Calculated properties

Sr3Ni3Si7 [Amm2, No. 38] / r2SCAN meta-GGA / calculated band gap E_g 0.00 eV
CsHfCl5 [Immm] / r²SCAN+rVV10 / calculated band gap E_g 3.71 eV
fluorosulfuric acid [P2_12_12_1, No. 19] / HSE06 hybrid DFT / calculated band gap E_g 8.40 eV
EuY2S4 [Pnma] / r2SCAN meta-GGA / calculated band gap E_g 0.00 eV